DFT results

| Crystal | Symmetry | System | Functional | Mean density of states in a window of roughly ±0.2 eV centred on EF [states/eV per atom] |
|---|---|---|---|---|
| hexagonal Ca-Cd-Pb compound CaCdPb | P-62m | +2% axial strain along [1-100] at fixed cross-section | LAK | 0.147 |
| trigonal copper dialuminide | P-3m1 | - | PBE | 0.247 |